The (010) surface of SnGe2STe2 (space group Cm) (8.4 Å film) was studied in PW91 (remark: doubtful: it includes the strain energy of another functional's geometry), where its surface energy equals 0.23 J/m2.